With RPBE, we obtain for a single Cu adatom at an A step (with a square microfacet) of Mg(0001) (remark: the same calculation in r2SCAN+rVV10 missed its lab check on metal adatoms; the adatom is metastable, as it's lower once it enters or rearranges the surface) an adatom adsorption energy at the lower step edge, referenced to the isolated atom (negative if bound) of -2.812 eV.